compound; symmetry; case; method; E_vac − E_CBM [eV]; measured
LiInO2; I41/amd; (001) surface, 7.1 Å film; HSE06@PBE; 4.25; -
YTaO4 (yttrium orthotantalate); P21; (100) slab, t_film = 15.5 Å; RPBE; 3.40; -
GaAlP2; P3m1; (11-20) surface, 9.6 Å film; HSE06@PBE; 3.73; -
rock-salt AgCl; Fm-3m; (001) surface, 5.4 Å film; PBE0@PBE; 3.62; AgCl (Fm-3m): electron affinity = 3 eV
rhombohedral CsGeCl3; R3m; (11-20) surface, 3.9 Å film; HSE06@PBE; 1.97; -
A-type scandium(III) oxide (10-11) surface; -; t_film = 10.3 Å; PBEsol; 1.83; -
CdCl2 (cadmium(II) chloride); R-3m; freestanding sheet, N = 3 layers; PBE+D3(BJ); 4.31; -
K4HgP2; R-3m; (11-20) surface, 14.0 Å film; PBE; 2.21; -